Crystal & Symmetry & Case & Method & Result \\
\hline
nickel metavanadate & C2/m & element: Li & r²SCAN & mean binding energy of Li in the voids 2.27 eV; mean voltage on filling with Li 2.27 V; swelling on filling with Li 8.3 %; Li atoms taken up per formula unit 2 \\
In2VO4(AsO4) & Amm2 & element: Li & r2SCAN+rVV10 & mean binding energy of Li in the voids 1.74 eV; mean voltage on filling with Li 1.74 V; swelling on filling with Li 1.2 %; Li atoms taken up per formula unit 1; energy above rivals once filled with Li 104 meV per atom \\